Calculated properties

the CsCl-type NiAl(110) / Si-terminated fluorite CoSi2(111) junction, listed from the bottom up, strained by up to 2.8%, each crystal's close-packed rows turned from the last one's by 9°
functional: r²SCAN
remark: an idealized interface
net QTAIM charge per unit area of the lower NiAl: 3.2 e/nm²
net charge per unit area of the upper CoSi2 from Bader analysis: -3.2 e/nm²